We ran r2SCAN+rVV10 on ScICl4 (C2/m, no. 12) and found that its lowest optical vibration is 58 cm⁻¹ and its highest vibration at Γ, with the longitudinal shift is 351 cm⁻¹.
When Tl2SeCl6 (Fm-3m) (temperature: 600, doping: 21) is calculated with a relaxation time of 10 fs in r2SCAN with spin-orbit coupling, the peak power factor with electrons at 600 K for 10 fs is 30.8 μW/(cm K²) and the peak power factor with holes at 600 K for 10 fs is 28.0 μW/(cm K²).
When Al5Ti2Li (P4/mmm, no. 123) is calculated with r2SCAN, the net magnetic moment is 0.00 μB per atom.
We ran r2SCAN+rVV10 on Na8OF3 (R-3m) and found that its volume is 19.8 Å³ per atom.